First-principles data

a-InGaZnO4 (low density, 5.24 g/cc), Ga atom (neighbours O at 1.86, 1.89 and 1.91 Å; H at 1.63 Å; nearest metal Zn at 2.69 Å; 1.63 Å from the defect) at an O vacancy holding one H (charge -1; as H on metal; the missing O was bonded to 1 In, 1 Ga and 1 Zn; nearest metals In at 1.5 Å, Ga at 1.7 Å, Zn at 1.9 Å, Zn at 3.4 Å and Zn at 3.4 Å) by HSE06 on r²SCAN geometries (remark: such values missed their lab check; a learned potential made the glass; metals trap two of the electrons, and in HSE06 such forms are almost never as stable as charge +1) => quadrupole coupling C_Q of ⁷¹Ga 32.6 MHz, field-gradient asymmetry η 0.32